Simulation summary

Pd3IrSi4 (Pm) was studied in DFT-PBE, where its E_f equals -0.58 eV/atom.
VHfN2 (P3m1) was studied in DFT-PBE, where its E_f equals -1.33 eV/atom.
AuCoHfLa (Amm2) was studied in PW91, where its E_f equals -0.27 eV/atom.
Within DFT-PBEsol, Pb2CoTeO6 (Fm-3m) (remark: not the ground state; doubtful: it includes the strain energy of another functional's geometry) is found to have an E_f of -1.00 eV/atom.
Within DFT-PBEsol, Re2NbHf (C2/m) is found to have an E_f of -0.14 eV/atom.
Within rSCAN, WHfO5 (I4mm) (remark: doubtful: it includes the strain energy of another functional's geometry) is found to have an E_f of -2.81 eV/atom.
TaTiO4 (R-3m) was studied in MACE-MPA-0 (machine-learned potential), where its E_f equals -2.83 eV/atom.
MnCdTe2 (P-3m1) was studied in DFT-r2SCAN (remark: doubtful: it includes the strain energy of another functional's geometry), where its E_f equals -0.43 eV/atom.
Within vdW-DF-cx, LiPt6Pd (P4/mmm) (remark: doubtful: it includes the strain energy of another functional's geometry) is found to have an E_f of -0.19 eV/atom.
Within LAK, TiMo (Cmmm) is found to have an E_f of -0.04 eV/atom.
Within WC, a 2D sheet of FeOCl (remark: not the ground state) is found to have an E_f of -1.04 eV/atom.
rocksalt LaS (Fm-3m) was studied in r2SCAN+rVV10, where its E_f equals -2.52 eV/atom. As measured, LaS (Fm-3m) has a formation enthalpy of -109 kcal/mol (298 K).
Within DFT-PBE, 6H-SiC (P63mc symmetry prior to optimization) is found to have an E_f of -0.27 eV/atom. In experiments on it, the formation enthalpy is -65.2 kJ/mol (6H, 298 K).
VMnNi6 (Pmm2) was studied in PW91 (remark: doubtful: it includes the strain energy of another functional's geometry), where its E_f equals -0.16 eV/atom.
Within DFT (LDA), ordered Sn2.5Ge0.5C2 (R3m) is found to have an E_f of 0.83 eV/atom.
Within MACE-MPA-0+D3(BJ) (machine-learned potential), ScInAl2O6 (Cm) is found to have an E_f of -2.98 eV/atom.
Within DFT-PBEsol, InCuCo (P3m1) (remark: doubtful: it includes the strain energy of another functional's geometry) is found to have an E_f of 0.17 eV/atom.
Within MACE-MPA-0 (machine-learned potential), AgLiTe (P4/nmm) is found to have an E_f of -0.49 eV/atom.
Within DFT-PBEsol, SnHfSr2O6 (I4/m) is found to have an E_f of -2.91 eV/atom.
Fe3Hf7B2C6 (P6/mmm) was studied in DFT-PBE, where its E_f equals -0.21 eV/atom.
Within DFT-PBE, ZrNiSi4 (R-3m) is found to have an E_f of -0.40 eV/atom.
Within MACE-MPA-0 (machine-learned potential), ordered Si0.5Sn0.5 (Pm-3m) is found to have an E_f of 0.46 eV/atom.
In2BiLaO6 (R32) was studied in PBE+D4 (remark: doubtful: it includes the strain energy of another functional's geometry), where its E_f equals -2.00 eV/atom.
Within SevenNet-0 (machine-learned potential), Pb3RhLa (I4mm) (remark: doubtful: it relaxed to a cell whose proportions differ from the given one's by over 8%) is found to have an E_f of -0.27 eV/atom.